DFT results

Q: What does r²SCAN with HSE06 band edges give for a LaZn4/GaN(000-1) Schottky junction (remark: this method failed its lab check)?
A: The n-type barrier height is 1.24 eV and the p-type barrier height is 1.91 eV.

Task: estimate the HSE06 with r²SCAN's spin-orbit shift result for monolayer GeH stacked on monolayer MoSSe.
Answer: calculated band gap of MoSSe 1.938 eV and calculated band gap of GeH 1.952 eV

Q: What does HSE06 + SOC give for Hg0.125Zn0.875Se0.3125Te0.6875/In0.8125Al0.1875P0.6875Sb0.3125 on InP(110) (remark: this method failed a lab check: barrier for electrons)?
A: The band offset CBM(In0.8125Al0.1875P0.6875Sb0.3125) − CBM(Hg0.125Zn0.875Se0.3125Te0.6875) is -0.224 eV.

Task: estimate the r²SCAN+rVV10 result for rhombohedral Ba2BiSbO6(01-12)/cubic PbS(100).
Answer: minimum interfacial distance 2.39 Å

Task: estimate the r²SCAN+rVV10 result for In(101) on HfC(110) (rock salt structure).
Answer: interfacial distance 2.10 Å

Task: estimate the r²SCAN+rVV10 result for Cu(111) deposited on In2O3(0001) (corundum structure).
Answer: interfacial distance 2.00 Å

Q: What does r²SCAN+rVV10 with HSE06 band edges give for a cubic Ni(100)/tetragonal Si3Ge(110) [diamond structure (100)] Schottky contact (remark: this method failed a lab check: a barrier's change between two metals on one substrate)?
A: The n-type barrier height is 0.50 eV and the p-type barrier height is 0.33 eV.

Task: estimate the r²SCAN result for crystalline TaVN2 on a-Al2O3, with 2 interfacial O atoms per nm² (remark: a learned potential made the glass; this method failed its lab check).
Answer: effective gate work function φ_m,eff 3.974 eV